Computed values

strontium vanadium selenide (Sr3VSe5) (space group Pnma, no. 62) / r2SCAN+D4 / density ρ: 4.70 g/cc / ΔE vs. competing phases: 106 meV atom⁻¹
Sc-Zr-Pd compound Sc3Zr4Pd4 (space group I4/mmm, no. 139) / r2SCAN / density ρ: 7.11 g/cc / ΔE vs. competing phases: 42 meV atom⁻¹ / cohesive energy per atom: 5.25 eV per atom / Fermi-level density of states: 0.68 per eV per atom
ordered Mg0.75Zn0.25Sc2Se4 (space group P2/m, no. 10) / r2SCAN+rVV10 / density ρ: 4.60 g/cc / ΔE vs. competing phases: 54 meV atom⁻¹ / cohesive energy per atom: 4.73 eV per atom
CoGeTeO6 (space group P-42_1m, no. 113) / r2SCAN+U / density ρ: 6.24 g/cc
beryllium platinum bromide (BePtBr6) (space group P-1, no. 2) / r2SCAN / density ρ: 4.69 g/cc / ΔE vs. competing phases: 20 meV atom⁻¹ / cohesive energy per atom: 2.81 eV per atom
Ca3TeSeS (space group P3m1, no. 156) / r2SCAN+rVV10 / density ρ: 3.72 g/cc / ΔE vs. competing phases: 35 meV atom⁻¹ / cohesive energy per atom: 4.70 eV per atom
CdI2-type germanium(II) iodide (space group P-3m1, no. 164) / r2SCAN+rVV10 / density ρ: 5.09 g/cc / ΔE vs. competing phases: -42 meV atom⁻¹ / cohesive energy per atom: 2.63 eV per atom [observed: cohesive energy 2.31 eV per atom (heats of formation)]
PoO(TeO3) (space group P2_12_12_1, no. 19) / r2SCAN+rVV10 / density ρ: 7.35 g/cc / ΔE vs. competing phases: 12 meV atom⁻¹ / cohesive energy per atom: 3.86 eV per atom
molybdenum telluride (MoTe) (space group P6_3/m, no. 176) / r2SCAN / density ρ: 6.37 g/cc / ΔE vs. competing phases: -12 meV atom⁻¹ / cohesive energy per atom: 4.23 eV per atom
NaLuPt6Ag2B2 (space group R3m, no. 160) / r2SCAN / density ρ: 13.82 g/cc / ΔE vs. competing phases: 52 meV atom⁻¹ / cohesive energy per atom: 5.35 eV per atom / Fermi-level density of states: 0.19 per eV per atom
lithium barium aluminum nitride (LiBaAl3N4) (space group P4_2/m, no. 84) / r2SCAN+rVV10 / density ρ: 4.33 g/cc / ΔE vs. competing phases: 34 meV atom⁻¹ / cohesive energy per atom: 5.15 eV per atom
zinc platinum oxide (Zn2PtO4) (space group Cm, no. 8) / r2SCAN / density ρ: 8.28 g/cc / ΔE vs. competing phases: 13 meV atom⁻¹ / cohesive energy per atom: 4.07 eV per atom
Zr2N2Te (space group P63/mmc) / r2SCAN / density ρ: 6.70 g/cc / ΔE vs. competing phases: -65 meV atom⁻¹ / cohesive energy per atom: 6.30 eV per atom / Fermi-level density of states: 0.09 per eV per atom
matlockite-type samarium oxide chloride / r2SCAN / density ρ: 6.26 g/cc / ΔE vs. competing phases: -171 meV atom⁻¹
δ-FeAl3Si2 (space group Pbcn, no. 60) / r2SCAN / density ρ: 3.75 g/cc / ΔE vs. competing phases: 16 meV atom⁻¹ / cohesive energy per atom: 4.28 eV per atom / Fermi-level density of states: 0.29 per eV per atom
silver gold tantalum telluride (AgAu2TaTe4) (space group P4/n, no. 85) / r2SCAN+rVV10 / density ρ: 6.53 g/cc / ΔE vs. competing phases: 254 meV atom⁻¹ / cohesive energy per atom: 3.56 eV per atom
Zr3B2N2 (space group P6_3/mmc, no. 194) / r2SCAN / density ρ: 6.78 g/cc / ΔE vs. competing phases: 15 meV atom⁻¹ / cohesive energy per atom: 7.13 eV per atom / Fermi-level density of states: 0.16 per eV per atom
NaMoSeS (space group P-1, no. 2) / r2SCAN+rVV10 / density ρ: 5.17 g/cc / ΔE vs. competing phases: 23 meV atom⁻¹ / cohesive energy per atom: 4.21 eV per atom
barium hafnium tin oxide (Ba2HfSnO6) (space group P4/mmm, no. 123) / r2SCAN / density ρ: 7.73 g/cc / ΔE vs. competing phases: 15 meV atom⁻¹ / cohesive energy per atom: 6.14 eV per atom
strontium copper zinc oxide (Sr7Cu16ZnO24) (space group P1, no. 1) / r2SCAN+U / density ρ: 5.51 g/cc / ΔE vs. competing phases: 45 meV atom⁻¹
Sr9Bi2Te6 (space group P21/c) / r2SCAN+rVV10 / density ρ: 4.99 g/cc / ΔE vs. competing phases: 41 meV atom⁻¹ / cohesive energy per atom: 3.95 eV per atom
hexagonal perovskite Ba3DyRu2O9 / r2SCAN / density ρ: 6.98 g/cc / ΔE vs. competing phases: -4 meV atom⁻¹
CuAlZrS4 (space group P4122) / r2SCAN / density ρ: 3.87 g/cc / cohesive energy per atom: 4.85 eV per atom
Hf3BN (space group R-3m, no. 166) / r2SCAN / density ρ: 12.80 g/cc / ΔE vs. competing phases: 43 meV atom⁻¹ / cohesive energy per atom: 7.18 eV per atom / Fermi-level density of states: 0.64 per eV per atom